Calculated properties

GeSCl$_2$ (space group Pnna) was studied in an optimally tuned hybrid (PBE-based), where its tuned amount of Fock exchange in the short range equals 32.5 % and its WF spread Ω for the orbital used to tune the hybrid equals 1.76 Å².
FeTe2 (space group Pa-3) was studied in r²SCAN, where its enthalpy of formation equals -0.04 eV/atom. As measured, FeTe2 (ε, Pnnm) has a formation enthalpy of -17.3 kcal/mol (298 K).
Within r²SCAN, orthorhombic perovskite ZrCaO$_3$(010) (remark: from the mean of two faces 1.3 eV apart; about 1.2 eV more on a face of like energy) is found to have a semilocal electron affinity χ = E$_{vac}$ − E$_C$ of 1.08 eV and an E$_{vac}$ − E$_{VBM}$ (semilocal DFT) of 5.66 eV.
Within r²SCAN, tantalum nitride (Ta$_3$N) (space group R$\bar{3}$m) is found to have a total magnetic moment per atom of 0.00 Bohr magnetons per atom.
A neutral Ge vacancy in TiGeTe6 (space group C2/m) was studied in r²SCAN+rVV10, where its change in net magnetic moment per vacancy equals 0.00 Bohr magnetons.
Within r²SCAN, cesium samarium copper selenide (CsSm$_2$CuSe$_4$) (space group Cmcm) is found to have a shallow-donor binding energy in the hydrogenic effective-mass approximation of 59.2 meV, an a$_B$* of a hydrogen-like donor of 8.3 Å and a static permittivity ε$_s$ in the screened Coulomb potential of a point charge of 14.9.
The (001) surface of Pr2Co2Al (space group Immm) was studied in r²SCAN, where its specific surface energy equals 0.79 J/m².
Within r²SCAN, iron germanide (Fe$_{13}$Ge$_3$) (space group Pm$\bar{3}$m) is found to have a density of 8.14 g/cm³, an energy relative to competing phases of 31 meV atom⁻¹, a cohesive energy of the solid of 4.55 eV/atom and a D(E$_F$) of 0.65 per eV per atom.
Within r²SCAN+rVV10, a (110) slab of indium molybdenum oxide (In$_2$MoO$_6$) (space group P4$_2$/mnm) is found to have an ionization potential of 7.29 eV.
Within r²SCAN, intermetallic RuIr$_2$ (space group P$\bar{3}$m1) is found to have an enthalpy of formation of -0.02 eV/atom.
MgBaPF (space group P4/nmm) was studied in r²SCAN, where its density equals 3.96 g/cm³, its energy relative to competing phases equals -30 meV atom⁻¹ and its cohesive energy of the solid equals 4.31 eV/atom.
Within r²SCAN, a neutral Cu-site vacancy (V$_\text{Cu}$) in GaCu$_2$Se$_2$S (space group Cc) (Cu-rich) is found to have a formation energy E$_f$ of 1.27 eV.
Within r²SCAN, niobium boride (Nb$_2$B$_3$) (space group Cmcm) is found to have a G of 221 GPa and a Young's modulus of 527 GPa.
Within rev-vdW-DF2, TbAgTe2 (space group P-421m) is found to have a volume of 29.1 Å³/atom.
nickel cobalt vanadium oxide (NiCoV$_4$O$_{12}$) (space group C2) was studied in r²SCAN+U (remark: the magnetic order is undecided), where its total magnetic moment per atom equals 0.28 Bohr magnetons per atom.
Within r²SCAN, the (0001) surface of Co5Al (space group P-62m) is found to have a ΔE_H$_2$O* (r2SCAN) of -0.51 eV, a ΔE_NH$_3$* (r2SCAN) of -0.85 eV and a r²SCAN relative adsorption energy ΔΔE_ads(H$_2$O − NH$_3$) of 0.343 eV.